DFT results

TaPt2 in Immm, (110) surface, 11.4 Å film; r2SCAN+SOC; electronic DOS in a window of about ±0.2 eV centered on the Fermi energy 0.471 states/eV per atom
Y4RhNi intermetallic in C2/c, No. 15, (0 0 1) slab, 5.0 Å thick; PBEsol; electronic DOS in a window of about ±0.2 eV centered on the Fermi energy 1.029 states/eV per atom
strontium platinum hydride Sr2PtH4 in I4/mmm, No. 139; HSE06; calculated largest spacing between adjacent energy levels near the Fermi level 1.383 eV; calculated energy gap between occupied and unoccupied states 1.383 eV
potassium actinium bismuth selenide K2AcBiSe4 in P2/m, No. 10, neutral Bi vacancy (VBi), 32 atoms/cell; r2SCAN; total magnetization of the cell 3 μ_B; maximum local spin moment 0.303 μ_B